Crystal & Space group & Case & Method & Remark & Surface formation energy [J/m2] & measured \\
\hline
Mo & - & (110) face, 4.5 Å film & revPBE & doubtful: it includes the strain energy of another functional's geometry & 2.59 & Mo (Im-3m): mean surface energy = 1.96 J/m² (at melting point) \\
CdHgZn$_3$S$_5$ & R3m, rhombohedral & (11-20) face, 5.9 Å film & PBE & doubtful: it includes the strain energy of another functional's geometry & 0.38 & - \\
beta-Mg2P2O7 & C2/m & (110) surface, 5.0 Å film & PBEsol & - & 0.64 & - \\
Ca$_3$MnO$_4$ & C2/m, monoclinic & (010) face, 5.0 Å film & PBEsol & - & 1.39 & - \\
TiVC$_2$ & R-3m, rhombohedral & (10-10) face, 5.2 Å film & PET-OMat-S (machine-learned potential) & - & 3.44 & - \\
rock-salt LiCl & Fm-3m, cubic & (110) face, 14.3 Å film & revTPSS & doubtful: it includes the strain energy of another functional's geometry & 0.35 & - \\
tetragonal CsO$_2$ & I4/mmm, tetragonal & (001) face, 17.9 Å film & r2SCAN & doubtful: it includes the strain energy of another functional's geometry & 0.13 & - \\
L11 PtCu & R-3m & (10-10) surface, 5.5 Å film & MACE-MPA-0 (machine-learned potential) & - & 1.73 & - \\
Ti2GeSi3 & C2 & (100) surface, 8.4 Å film & PBEsol & - & 1.93 & - \\
MgSiO$_3$ perovskite & - & (100) face, 9.9 Å film & PET-MAD-S 1.6 (machine-learned potential) & - & 1.57 & - \\
TiN & - & (110) face, 6.0 Å film & PBEsol & doubtful: it includes the strain energy of another functional's geometry & 3.03 & - \\
HfO$_2$ & Pbca, orthorhombic & (001) face, 15.1 Å film & MS2 & doubtful: it includes the strain energy of another functional's geometry & 1.85 & - \\
C49 HfSi2 & Cmcm & (001) surface, 9.1 Å film & r2SCAN & doubtful: it includes the strain energy of another functional's geometry & 1.58 & - \\
CaBi2 & Cmcm & (010) surface, 8.4 Å film & PET-OMAD-S (machine-learned potential) & - & 0.57 & - \\
TiMoN$_2$ & P-3m1, trigonal & (10-10) face, 9.8 Å film & PBEsol & - & 2.21 & - \\
Sc3Cd & P63/mmc & (0001) surface, 15.6 Å film & PET-OMat-S (machine-learned potential) & - & 1.10 & - \\